First-principles data

Within r²SCAN+rVV10, a full inhibitor layer of butanoic acid (bound by nPrCOOH + OH* → C4H7O2* + H2O) on non-crystalline HfO₂ with 6.7 surface OH groups per square nanometer (grafting density 5.0 molecules/nm², 1.19 nm² simulation cell) (remark: one patch of a glass that a learned potential made) is found to have a mean O-Hf bond length to the surface of 2.21 Å, a mean C-Hf bond length to the surface of 2.71 Å, a mean charge of a molecule's largest adsorbed fragment from Bader analysis of -0.75 e and a change in the cell's dipole moment from the uninhibited surface (positive if its positive end points outward) of 0.45 e Å.